Simulation summary

subsurface O_i in Ru(10-11) (1.5 O atoms/nm², lowest-energy site 2.15–4.3 Å below the surface) was studied in rev-vdW-DF2, where its lowest of the three O normal-mode frequencies in a rigid host equals 592 cm-1, its O local vibrational mode (LVM) frequency, middle of three, host frozen equals 611 cm-1 and its frozen-host frequency of the hardest of the three vibrational modes of the oxygen atom equals 712 cm-1. Within rev-vdW-DF2, subsurface interstitial O under the Al-terminated NiAl(100) surface (the most weakly bound atom of an adsorbed layer of 10.6 O atoms/nm² (7 per cell), with the others left on the surface, most stable site up to 2.15 Å deep) (remark: the layer reconstructs the surface, and other reconstructions may be lower; a whole plane shifted sideways, so it may depend on the slab's size; metastable, as a structure with a displaced host atom lies lower) is found to have a lowest of the three O normal-mode frequencies in a rigid host of 372 cm-1, an O local vibrational mode (LVM) frequency, middle of three, host frozen of 441 cm-1 and a frozen-host frequency of the hardest of the three vibrational modes of the oxygen atom of 706 cm-1. Within rev-vdW-DF2, an interstitial O atom beneath the Mo<sub>3</sub>Si(110) surface with Si termination (oxygen overlayer of 10.3 atoms/nm² (7 per cell), most loosely bound atom at its most stable interstitial site within a depth of 2.15 Å, others left adsorbed) (remark: metastable, as a structure with another adatom moved lies over 1 eV lower) is found to have a lowest of the three O normal-mode frequencies in a rigid host of 291 cm-1, an O local vibrational mode (LVM) frequency, middle of three, host frozen of 473 cm-1 and a frozen-host frequency of the hardest of the three vibrational modes of the oxygen atom of 693 cm-1. the O adatom on Rh(100) (5.2 O/nm² adlayer (3 per cell), weakest-bound atom in its most stable position, in the presence of the other adatoms) was studied in rev-vdW-DF2, where its lowest of the three O normal-mode frequencies in a rigid host equals 154 cm-1, its O local vibrational mode (LVM) frequency, middle of three, host frozen equals 462 cm-1 and its frozen-host frequency of the hardest of the three vibrational modes of the oxygen atom equals 518 cm-1. the O/Pt(111) penetration TS (the least strongly bound of 14.8 O/nm² adsorbed atoms (7 per cell), the others staying on the surface, on the path between its preferred site in the top 2.15 Å and its preferred site 2.15 to 4.3 Å below the surface) was studied in rev-vdW-DF2 (remark: the saddle leads to a state with a displaced host atom), where its frequency ν of the softer of the two O vibrations perpendicular to the diffusion path, host held fixed equals 367 cm-1 and its vibrational wavenumber of O in the frozen host (upper of two modes normal to the path) equals 482 cm-1. a subsurface O interstitial in CoSi<sub>2</sub>(110) (Co/Si termination) (1.2 O atoms/nm², lowest-energy site 2.15–4.3 Å below the surface) was studied in rev-vdW-DF2, where its lowest of the three O normal-mode frequencies in a rigid host equals 216 cm-1, its O local vibrational mode (LVM) frequency, middle of three, host frozen equals 672 cm-1 and its frozen-host frequency of the hardest of the three vibrational modes of the oxygen atom equals 715 cm-1. Within rev-vdW-DF2, Si-terminated hexagonal MoSi<sub>2</sub>(10-11) slab with O in a subsurface interstitial position (1.4 O atoms/nm², lowest-energy site 2.15–4.3 Å below the surface) is found to have a lowest of the three O normal-mode frequencies in a rigid host of 309 cm-1, an O local vibrational mode (LVM) frequency, middle of three, host frozen of 606 cm-1 and a frozen-host frequency of the hardest of the three vibrational modes of the oxygen atom of 712 cm-1. Within rev-vdW-DF2, the transition state for O diffusion into Al/Ru-terminated RuAl(110) (the least strongly bound of 5.3 O/nm² adsorbed atoms (4 per cell), the others staying on the surface, on the path between its preferred site in the top 2.15 Å and its preferred site 2.15 to 4.3 Å below the surface) is found to have a frequency ν of the softer of the two O vibrations perpendicular to the diffusion path, host held fixed of 416 cm-1 and a vibrational wavenumber of O in the frozen host (upper of two modes normal to the path) of 594 cm-1.